{"formula": "biaxially strained H-covered Si(001)-(2×1), ε = +1.5%", "case": "reaction Ge (second layer) + Si (top layer) → Ge (top layer) + Si (second layer) (direct exchange between the top two layers; the two bonded atoms swap places directly, with no adatom or vacancy to help), A = 2.44 nm² per surface cell", "xc": "transition-state theory on HSE06-D3(BJ)//r2SCAN+rVV10", "remark": "not checked against measurements; a bare dimer is flat rather than buckled in some state; on this stretched face a flat dimer may be lower", "base-10 logarithm of the barrier-crossing rate constant in s⁻¹ at 400 °C": -13.5, "base-10 logarithm of the barrier-crossing rate constant in s⁻¹ at 600 °C": -7.0, "base-10 logarithm of the barrier-crossing rate constant in s⁻¹ at 800 °C": -3.0, "base-10 logarithm of the barrier-crossing rate constant in s⁻¹ at 1000 °C": -0.2}
{"formula": "bare silicon (001) wafer surface, 2×1 reconstructed", "case": "reaction B2H6(g) → BH3* + BH3* (dissociative adsorption; the two halves go to opposite ends of two neighbouring dimers) at whichever two nearby dimer atoms give the lowest path (bare Si and bare Si), A = 2.36 nm² per surface cell", "xc": "transition-state theory on HSE06-D3(BJ)//r2SCAN+rVV10", "remark": "r2SCAN+rVV10 missed its lab check on barriers", "log k (base 10, s⁻¹) relative to an intermediate as the starting state, T = 800 °C": 9.8, "log k (base 10, s⁻¹) relative to an intermediate as the starting state, T = 1000 °C": 10.4}
{"formula": "α-cristobalite SiO2(101) with 4.9 single Si-OH groups per nm²", "case": "reaction O-Sn(NMe2)3* + NH3 → O-Sn(NH2)(NMe2)2* + HNMe2 (co-reactant's ligand exchange; following O-H* + Sn(NMe2)4 → O-Sn(NMe2)3* + HNMe2; the grafted Sn is bonded to one O of the surface), A = 1.63 nm² per surface cell", "xc": "transition-state theory on HSE06-D3(BJ)//r2SCAN+rVV10", "remark": "r2SCAN+rVV10 missed its lab check on barriers; the products lie above the transition state", "log10 k (s⁻¹) for barrier crossing from the adsorbed state, 300 °C": 7.5, "log10 k (s⁻¹) for barrier crossing from the adsorbed state, 400 °C": 8.1}